## Ti3CrMo2N6 (P-6), -1.5% (0001) biaxial strain
GGA-PBEsol results
net spin moment: 0.02 Bohr magnetons per atom

## SnTeO4 (Pnma)
MACE-MPA-0 (machine-learned potential) results
formation enthalpy: -1.12 eV per atom

## α-Ta
GGA-PBE results
a-axis length: 3.319 Å
calculated density: 16.44 g/cc
mean NN distance: 2.874 Å
experiment: a = 3.303 Å (body-centered cubic, 293 K), density 16.67 g/cm³ (bcc, 298 K)

## AuAlTe2 (P3m1)
SevenNet-0 (machine-learned potential) results
formation enthalpy: -0.30 eV per atom